First-principles data

Crystal, Space group, Functional, Result
NiIr3, P-6m2, DFT (r2SCAN), field gradient Vzz (Ni) 0.73 ×10²¹ V/m²; field gradient's asymmetry (Ni) 0.00; quadrupole coupling size (Ni) 2.86 MHz; highest NQR line (Ni) 1.43 MHz
YCrAl5, P4/mmm, DFT (r2SCAN), site moments (Y) -0.04 μB; site moments (Cr) 2.76 μB
SrVO3, P21/m, r2SCAN+U, electron mass (along b) 1.7 m_e; electron mass (at 4° from the normal to the bc plane) 3.2 m_e; electron mass (at 4° from c) 5.2 m_e
Pd3Au2Sn2, R-3m, DFT (r2SCAN), "electrons per atom (filled shells, Sn 5p) 2.7; band centre from the Fermi level (filled shells, Sn 5p) -3.88 eV"